Calculated properties

With ωB97X-D3(BJ), we obtain for gaseous Hf(OEt)4⁺ (doublet, cation of: tetraethoxohafnium) a zero-point energy of 7.596 eV.